At the DFT (r2SCAN) level, an extra hydrogen atom in an interstitial position near the boundary between Al2O3 (amorphous) and In2O3(001) (bixbyite) (2.6 Å deep on the bixbyite In2O3 side of interface 2, +1 charge state bonded to 1 O, -1 charge state bonded to 1 In) (remark: one site in one model; shallow levels aren't counted) shows an equilibrium charge state at any Fermi energy within the band gap of bixbyite-phase In2O3 of 1 e.